DFT results

Ti2Ta2Ni2C in I-4m2 by r2SCAN => total magnetic moment per atom 0.00 μB/atom
RbGaTe2 in I4/mcm by HSE06 => total magnetic moment per atom 0.00 μB/atom
CrV2O5 in C2/c by r2SCAN => total magnetic moment per atom 0.75 μB/atom
ZnMnGeO₄ in Pnma by HSE06 => total magnetic moment per atom 0.00 μB/atom
Fe₇Co₂₄As in Pm3̄m by r2SCAN => total magnetic moment per atom 1.94 μB/atom
NpNi₄Pt in F4̄3m by r2SCAN (remark: the magnetic order is undecided) => total magnetic moment per atom 0.23 μB/atom
Sr₂Ti₃O₈ in C2/m by HSE06 => total magnetic moment per atom 0.00 μB/atom
TlSc₄Se₃ in P6₃/mmc by r2SCAN+rVV10 => total magnetic moment per atom 0.00 μB/atom
MgRu₂P in Fm3̄m by r2SCAN => total magnetic moment per atom 0.00 μB/atom
Zr₃SnO₈ in P4̄3m by r2SCAN => total magnetic moment per atom 0.00 μB/atom
Ti₆Al₇ in P4/m by r2SCAN => total magnetic moment per atom 0.00 μB/atom
Li₇O₂Cl₃ in I4/mmm by r2SCAN => total magnetic moment per atom 0.00 μB/atom
TlGeF₅ in C2/c by r2SCAN => total magnetic moment per atom 0.00 μB/atom
GdGa₆ in P4/nbm by r2SCAN => total magnetic moment per atom 0.00 μB/atom
Hf₁₀In₃Sb₃ in P6̄2m by r2SCAN => total magnetic moment per atom 0.00 μB/atom
B1 CaS by r2SCAN+rVV10 => total magnetic moment per atom 0.00 μB/atom
Ti₃MoB₄ in Amm2 by r2SCAN => total magnetic moment per atom 0.00 μB/atom
Sr₂AuSb in Fm3̄m by r2SCANh => total magnetic moment per atom 0.00 μB/atom
Rb₃GeO₃(NH₂) in P1̄ by r2SCAN => total magnetic moment per atom 0.00 μB/atom
In₃Se₄ in R3̄m by optB86b-vdW => total magnetic moment per atom 0.00 μB/atom
Ho₂GaTe in Cmcm by r2SCAN+rVV10 (remark: 4f moments left out) => total magnetic moment per atom 0.00 μB/atom
MgZn₁₅Nb₈N₂₄ in P1 by r2SCANh => total magnetic moment per atom 0.00 μB/atom
GaV2O5 in P-1 by r2SCAN+U => total magnetic moment per atom 0.00 μB/atom
Sc₃CrO₆ in R3̄ by r2SCAN (remark: the magnetic order is undecided) => total magnetic moment per atom 0.00 μB/atom